Calculated properties

diamond cubic Si (Fd-3m), Ir on Si's site, charge 0, spin 1/2, about C3v symmetry, nucleus: Si with 4 Si at 2.36 Å, 7.79 Å from the atom with the most spin, mean of 3 alike by r2SCAN on HSE06 geometries => Voronoi atomic spin population ρ 0.008 electrons
Zn-Ti co-doped wurtzite GaN with 16.7% Zn and 16.7% Ti on the cation sites, (0001) film at 0% biaxial strain, one quasi-random Ga32Zn8Ti8N48 cell by LDA (remark: not checked against measurements) => longitudinal acoustic velocity along c (open circuit) 7.54 km/s
one Mg atom in Ir(100) (substitutional site, top surface layer) by rev-vdW-DF2 (remark: this method missed its lab check on pure metals; the real surface reconstructs, unlike this one) => reaction energy ΔE for host + Mg(s) → Mg-substituted host + Ir(s) -1.67 eV, seg. energy (ref. like site at depth 3.8 Å, negative favors this site) -1.12 eV
gas-phase dissociative electron attachment e⁻ + TaMe4 → TaMe3⁻ + CH3 by r2SCAN-D4//ωB97X-D3(BJ) (remark: not checked against measurements; a structure keeps a stray imaginary mode; a ground state's spin is unsure) => thermodynamic threshold energy at 0 K 2.71 eV